[DFT-LDA] CuB2C8N8, P-on-N substitution (site 1 of 3) in a sheet, 1 in 8 (remark: doubtful: it includes the strain energy of another functional's geometry): substitutional energy = 1.6 eV
[OFR2] (100)-oriented Ni2MgCa2 surface in Immm, 10.3 Å film: E_vac − E_F = 3.0 eV
[DFT-LDA] (010)-oriented Ag2SbS3 surface in Imm2, 11.8 Å film (remark: doubtful): E_vac − E_F = 5.6 eV
[DFT (PBEsol)] (10-10)-oriented AuNiBa6 surface in P-31c, 13.3 Å film: E_vac − E_F = 2.4 eV
[HSE06 hybrid DFT] (001)-oriented Zn6Ni5Mn surface in Immm, 5.6 Å film: N(E) within ~0.2 eV of E_F = 0.295 states/eV per atom, spin polarization around the Fermi energy = -20.00 %, largest local spin magnetic moment μ_spin = 4.057 μ_B
[DFT (PBEsol)] B2 UAs, neutral U vacancy defect, 32-atom cell: mean outward NN displacement Δr around the defect = 0.036 Å, maximum host-atom displacement = 0.196 Å
[HSE06 hybrid DFT] Nb2WCrC2 in P4mm, (110) surface, 4.4 Å film: E_vac − E_F = 4.2 eV
[DFT (PBEsol)] (100)-oriented Zn4Cu4Ca surface in I4/m, 8.2 Å film: N(E) within ~0.2 eV of E_F = 0.344 states/eV per atom
[HSE06 hybrid DFT] In4Au3 in C2/m, neutral Au vacancy defect (next to 1 Au and 7 In), 28-atom cell, Au-rich (remark: doubtful: it includes the strain energy of another functional's geometry): defect formation enthalpy ΔH_f = 1.2 eV
[r2SCAN meta-GGA] La4SbP2Se in P2/m, neutral Sb on the Se site, 32-atom cell, from the pure elements: defect formation enthalpy ΔH_f = 1.9 eV
[PET-OMat-S (machine-learned potential)] TiHfN in C2/m, neutral Hf self-interstitial, 36-atom cell, from the pure elements (remark: doubtful: the cell, or its vacuum, may be too small for this result): defect formation enthalpy ΔH_f = 7.9 eV
[r2SCAN meta-GGA] VNi5, (110) film, about 9 Å thick ({311} on the underlying cubic axes), with Cu for the outermost Ni: E_vac − E_F = 4.6 eV